Relaxed structures from a DFT study of Ge on Zr's site at the coherent twin boundary through the cations on (111) in ZrN (Fm-3m)

They can include metastable forms and reference structures, such as a clean host or a free molecule. Learned potentials proposed many of the starting structures, and made any amorphous part.

A guest at one site (GeN126Zr125), relaxed in r2SCAN:
252
Lattice="9.7285 0 0 -4.8643 8.4252 0 0 0 37.2119" pbc="T T T"
Ge 1.621 0.936 1.236
Zr 4.868 0.937 1.28
Zr 8.104 0.937 1.28
Zr -0.002 3.747 1.28
Zr 3.245 3.747 1.28
Zr 6.486 3.745 1.267
Zr -1.62 6.55 1.28
Zr 4.863 6.55 1.28
Zr 1.621 6.553 1.265
N -0.008 1.877 2.6
N 3.251 1.877 2.6
N 6.486 1.873 2.588
N -1.622 4.68 2.588
N 1.621 4.676 2.584
N 4.865 4.68 2.588
N -3.243 7.479 2.6
N -0.004 7.491 2.584
N 3.247 7.491 2.584
Zr 0.005 0.003 3.905
Zr 3.237 0.003 3.905
Zr 1.621 2.802 3.905
Zr 4.904 2.831 3.929
Zr 8.067 2.831 3.929
Zr 0.01 5.622 3.903
Zr 3.233 5.622 3.903
Zr 6.486 5.571 3.929
Zr 1.621 8.414 3.903
N 1.621 0.936 5.255
N 4.861 0.938 5.255
N 8.111 0.938 5.255
N 0 3.741 5.255
N 3.243 3.741 5.255
N 6.486 3.745 5.3
N -1.625 6.555 5.255
N 1.621 6.553 5.265
N 4.868 6.555 5.255
Zr 0.006 1.869 6.571
Zr 3.237 1.869 6.571
Zr 6.486 1.876 6.572
Zr -1.625 4.679 6.572
Zr 1.621 4.685 6.569
Zr 4.868 4.679 6.572
Zr -3.243 7.496 6.571
Zr 0.004 7.487 6.569
Zr 3.239 7.487 6.569
N -1.619 2.807 7.849
N 1.621 2.81 7.848
N 4.862 2.807 7.849
N -3.243 5.619 7.849
N 0.001 5.617 7.849
N 3.242 5.617 7.849
N -1.62 8.424 7.848
N 1.621 8.424 7.849
N 4.863 8.424 7.848
Zr 1.621 0.936 9.25
Zr 4.864 0.936 9.25
Zr 8.107 0.936 9.25
Zr 0 3.745 9.25
Zr 3.242 3.745 9.25
Zr -1.621 6.553 9.25
Zr 4.864 6.553 9.25
Zr 6.486 3.745 9.257
Zr 1.621 6.553 9.252
N 3.244 -0.001 10.652
N 6.486 0 10.652
N 9.728 -0.001 10.652
N -1.62 2.808 10.653
N 1.621 2.809 10.652
N 4.863 2.808 10.653
N -3.243 5.618 10.653
N 0 5.617 10.652
N 3.243 5.617 10.652
Zr 0 1.872 11.932
Zr 3.242 1.872 11.932
Zr 6.486 1.871 11.931
Zr -1.621 4.681 11.931
Zr 1.621 4.681 11.934
Zr 4.864 4.681 11.931
Zr -3.243 7.49 11.932
Zr 0 7.489 11.934
Zr 3.243 7.489 11.934
N 1.621 0.936 13.239
N 4.864 0.937 13.24
N 8.107 0.937 13.24
N -0.001 3.744 13.24
N 3.244 3.744 13.24
N 6.486 3.745 13.238
N -1.622 6.552 13.24
N 1.621 6.553 13.239
N 4.865 6.552 13.24
Zr 0 0 14.59
Zr 3.242 0 14.59
Zr -1.622 2.809 14.591
Zr 1.621 2.808 14.59
Zr 4.865 2.809 14.591
Zr -3.243 5.616 14.591
Zr 0.001 5.617 14.59
Zr 3.242 5.617 14.59
Zr 1.621 8.424 14.59
N 0 1.872 15.911
N 3.243 1.872 15.911
N 6.486 1.872 15.912
N -1.621 4.681 15.912
N 1.621 4.681 15.912
N 4.864 4.681 15.912
N -3.243 7.489 15.911
N 0 7.489 15.912
N 3.243 7.489 15.912
Zr 1.621 0.936 17.223
Zr 4.864 0.936 17.223
Zr 8.107 0.936 17.223
Zr 0 3.744 17.223
Zr 3.243 3.744 17.223
Zr 6.486 3.745 17.223
Zr -1.622 6.553 17.223
Zr 1.621 6.553 17.224
Zr 4.864 6.553 17.223
N 0 0 18.551
N 3.243 0 18.551
N 6.486 -0.001 18.551
N -1.622 2.808 18.551
N 1.621 2.808 18.551
N 4.864 2.808 18.551
N -3.243 5.617 18.551
N 0 5.617 18.551
N 3.242 5.617 18.551
Zr 0 1.872 19.88
Zr 3.243 1.872 19.88
Zr 6.486 1.872 19.88
Zr -1.622 4.681 19.88
Zr 1.621 4.68 19.88
Zr 4.864 4.681 19.88
Zr -3.243 7.489 19.88
Zr 0 7.489 19.88
Zr 3.243 7.489 19.88
N 1.621 0.936 21.193
N 4.865 0.936 21.192
N 8.107 0.936 21.192
N 0 3.745 21.192
N 3.243 3.745 21.192
N 6.486 3.745 21.193
N -1.621 6.553 21.192
N 1.621 6.553 21.193
N 4.864 6.553 21.192
Zr 0 0 22.513
Zr 3.243 0 22.513
Zr 6.486 0.001 22.512
Zr -1.621 2.808 22.512
Zr 1.621 2.808 22.513
Zr 4.864 2.808 22.512
Zr -3.243 5.617 22.512
Zr -0.001 5.616 22.512
Zr 3.244 5.616 22.512
N 0 1.872 23.864
N 3.243 1.872 23.864
N 6.486 1.872 23.864
N -1.621 4.681 23.864
N 1.621 4.681 23.863
N 4.864 4.681 23.864
N -3.243 7.489 23.864
N 0 7.489 23.863
N 3.242 7.489 23.863
Zr 1.621 0.936 25.171
Zr 4.864 0.936 25.171
Zr 8.107 0.936 25.171
Zr 0 3.744 25.171
Zr 3.243 3.744 25.171
Zr 6.486 3.745 25.17
Zr -1.622 6.553 25.171
Zr 1.621 6.553 25.169
Zr 4.865 6.553 25.171
N 0 0 26.452
N 3.243 0 26.452
N -1.621 2.808 26.452
N 1.621 2.808 26.452
N 4.864 2.808 26.452
N -3.243 5.617 26.452
N 0.001 5.617 26.452
N 3.242 5.617 26.452
N 1.621 8.424 26.452
Zr 0 1.872 27.853
Zr 3.243 1.872 27.853
Zr 6.486 1.873 27.854
Zr -1.622 4.681 27.854
Zr 1.621 4.681 27.853
Zr 4.865 4.681 27.854
Zr -3.243 7.489 27.853
Zr 0 7.489 27.853
Zr 3.243 7.489 27.853
N 0.001 0 29.255
N 3.242 0 29.255
N 6.486 0.002 29.255
N -1.621 2.808 29.254
N 1.621 2.807 29.255
N 4.864 2.808 29.254
N -3.243 5.617 29.254
N -0.001 5.616 29.255
N 3.244 5.616 29.255
Zr 1.621 0.936 30.541
Zr 4.863 0.938 30.531
Zr 8.108 0.938 30.531
Zr -0.001 3.743 30.531
Zr 3.244 3.743 30.531
Zr 6.486 3.745 30.535
Zr -1.623 6.553 30.531
Zr 1.621 6.553 30.522
Zr 4.866 6.553 30.531
N -0.003 1.874 31.841
N 3.246 1.874 31.841
N 6.486 1.873 31.84
N -1.622 4.68 31.84
N 1.621 4.681 31.84
N 4.865 4.68 31.84
N -3.243 7.485 31.841
N 0 7.489 31.84
N 3.242 7.489 31.84
Zr 0.004 0.003 33.196
Zr 3.238 0.003 33.196
Zr 6.486 0.005 33.195
Zr -1.618 2.806 33.196
Zr 1.621 2.803 33.196
Zr 4.86 2.806 33.196
Zr -3.243 5.621 33.196
Zr -0.004 5.614 33.195
Zr 3.247 5.614 33.195
N 1.621 0.936 34.523
N 4.863 0.934 34.518
N 8.108 0.934 34.518
N 0.002 3.745 34.518
N 3.241 3.745 34.518
N 6.486 3.745 34.512
N -1.62 6.555 34.518
N 1.621 6.553 34.483
N 4.863 6.555 34.518
Zr -0.004 1.874 35.822
Zr 3.247 1.874 35.822
Zr 6.486 1.872 35.831
Zr -1.622 4.681 35.831
Zr 1.621 4.709 35.799
Zr 4.864 4.681 35.831
Zr -3.243 7.485 35.822
Zr 0.025 7.475 35.799
Zr 3.218 7.475 35.799
N 1.621 2.827 37.146
N -1.605 8.416 37.146
N 4.848 8.416 37.146
N -1.616 2.805 37.159
N 4.859 2.805 37.159
N -3.243 5.623 37.159
N 0.002 5.618 37.152
N 3.241 5.618 37.152
N 1.621 8.423 37.152
